First-principles data

cobalt (Co) [Fm-3m], bound vacancy–phosphorus pair, ferromagnetic, P with 12 Co neighbors | RPBE (remark: not checked against measurements) | interstitial P–vacancy binding energy without zero-point correction (positive = attractive) 3.48 eV | E_bind(P_i–vacancy) incl. ZPE (attraction positive) 3.53 eV